DFT results

Cs₂PbHg₂Te₄ (C2/m, No. 12)
functional: HSE
computed energy gap: 1.10 eV

TlCdMoF6 (P-31c)
functional: HSE
computed energy gap: 3.40 eV

La3Fe2P2N3 (I4/mmm)
functional: r²SCAN
computed energy gap: 0.00 eV

RbLiMgO₂ (C2/m, No. 12)
functional: HSE
computed energy gap: 4.96 eV